[r2SCAN+U] InMoO4 in Cmmm: maximum phonon frequency = 828 cm-1, frequency of the uppermost LO branch as q → 0 = 820 cm-1, average phonon frequency = 365 cm-1, Debye temperature from the mean phonon frequency = 699 K, maximum phonon gap = 0 cm-1, ZPE = 67.8 meV/atom
[r2SCAN] Cr4CuInSe8 in F-43m: dω/dP of the highest-frequency phonon = 5.6 cm-1/GPa, Grüneisen constant of the highest-frequency vibration = 1.44, lowest mode gamma of vibrations at 50 cm-1 or higher = -0.2, bulk modulus B = 75 GPa
[r2SCAN+rVV10] PrTe2Tl in R-3m, 300 K: a-axis κph within one 100 nm crystallite = 1.0 W/(m·K), κL along b in a single 100 nm grain = 1.0 W/(m·K), κL ∥ c (within one 100 nm grain) = 0.74 W/(m·K)
[r2SCAN+U+rVV10] FeIrBr6 in P-31c, at 300 K: phonon frequency at which cumulative κ_lat reaches 50% of the total = 35 cm-1, phonon frequency at which cumulative κ_lat reaches 90% of the total = 70 cm-1
[r2SCAN + spin-orbit coupling] Ag2GaAlO4 in I-4, electrons (remark: The undoped crystal's own electrons and holes change the coefficient by 10 μV/K or more up to 10¹⁸ per cm³ at 900 K, and the second set's often at heavier doping and lower temperature too. Those values hang on the gap, and on giving electrons and holes the same relaxation time. r2SCAN usually makes a gap too narrow. HSE06 gives these bands a gap of 1.95 eV): 600 K Seebeck coefficient when doped to 1e+18 carriers per cubic centimeter = -431 μV K⁻¹, 600 K Seebeck coefficient when doped to 1e+19 carriers per cubic centimeter = -240 μV K⁻¹, 600 K Seebeck coefficient when doped to 1e+20 carriers per cubic centimeter = -86 μV K⁻¹
[HSE06] SrCaZnAs2 in Cmc21: electronic part of the relative permittivity (εel) = 8.75, refraction index = 2.96, Δn = 0.055, below-gap reflectance = 0.245, electronic part of the polarisability (αel) = 21.2 Å³ per formula unit
[r2SCAN+rVV10] MnSb4Se7 in C2/m (remark: has imaginary modes; without LO-TO splitting): highest Γ-point phonon frequency = 227 cm-1
[r2SCAN + spin-orbit coupling] Zn2GeSiAs4 in I-42m (remark: The undoped crystal's own electrons and holes change the coefficient by 10 μV/K or more up to 10¹⁹ per cm³ at 300 K, up to 10²⁰ at 600 K and up to 10²⁰ at 900 K, and the second set's often at heavier doping and lower temperature too. Those values, of which some even have their sign reversed, hang on the overlap, and on giving electrons and holes the same relaxation time. r2SCAN can close a real gap. HSE06 gives these bands a gap of 0.35 eV): intrinsic a-axis thermopower at room temperature = -47 μV K⁻¹, intrinsic a-axis thermopower at 600 K = -44 μV K⁻¹, intrinsic a-axis thermopower at 900 K = -41 μV K⁻¹, undoped c-axis Seebeck coefficient at room temperature = -40 μV K⁻¹, undoped c-axis Seebeck coefficient at 600 K = -20 μV K⁻¹, undoped c-axis Seebeck coefficient at 900 K = -2 μV K⁻¹
[r2SCAN+U+rVV10] VOBr in Pmmn, at 600 K: a-axis κph within one 100 nm crystallite = 5.1 W/(m·K), κL along b in a single 100 nm grain = 5.3 W/(m·K), κL ∥ c (within one 100 nm grain) = 0.40 W/(m·K)
[r2SCAN] BeCu2GeS4 in I-42m: longitudinal e_max = 0.08 C/m2, maximum longitudinal piezoelectric coefficient d33* = 0.7 pC/N, largest shear piezoelectric modulus d = 1.3 pC/N, hydrostatic charge coefficient dh (absolute value) = 0.0 pC/N, largest longitudinal piezoelectric voltage constant = 7.5 mV m/N, max. coupling kt² = 0.0 %
[r2SCAN] AlInN2 in Pmc21: mean on-site force constant Φii of In = 259 N/m, mean on-site force constant Φii of Al = 315 N/m, mean on-site force constant Φii of N = 279 N/m
[r2SCAN] AsBaF7 in P-1: average volume per atom = 14.0 A^3/atom
[r2SCAN+rVV10] AuBr in P42/ncm, 300 K: phonon frequency below which 50% of the heat is carried for a grain size of 100 nm = 41 cm-1, phonon frequency below which 90% of the heat is carried for a grain size of 100 nm = 169 cm-1
[r2SCAN] Co3Sn4 in C2/m (remark: In frozen waves, with the same functional and other k-points, the mode nearest to the one at 65 cm⁻¹ lies at 87, so that frequency is doubtful): dω/dP of the highest-frequency phonon = 3.6 cm-1/GPa, Grüneisen constant of the highest-frequency vibration = 1.35, bulk modulus B = 97 GPa
[r2SCAN + spin-orbit coupling] SnS in Cmcm, electrons (remark: The undoped crystal's own electrons and holes change the coefficient by 10 μV/K or more up to 10¹⁸ per cm³ at 900 K, and the second set's often at heavier doping and lower temperature too. Those values hang on the gap, and on giving electrons and holes the same relaxation time. r2SCAN usually makes a gap too narrow. HSE06 gives these bands a gap of 1.31 eV): 300 K Seebeck coefficient when doped to 1e+18 carriers per cubic centimeter = -458 μV K⁻¹, 300 K Seebeck coefficient when doped to 1e+19 carriers per cubic centimeter = -264 μV K⁻¹, 300 K Seebeck coefficient when doped to 1e+20 carriers per cubic centimeter = -99 μV K⁻¹, 300 K Seebeck coefficient when doped to 1e+21 carriers per cubic centimeter = -27 μV K⁻¹
[HSE06 + spin-orbit coupling] CdZn2S3 in Cc, electrons: 600 K Seebeck coefficient when doped to 1e+18 carriers per cubic centimeter = -374 μV K⁻¹, 600 K Seebeck coefficient when doped to 1e+19 carriers per cubic centimeter = -187 μV K⁻¹, 600 K Seebeck coefficient when doped to 1e+20 carriers per cubic centimeter = -59 μV K⁻¹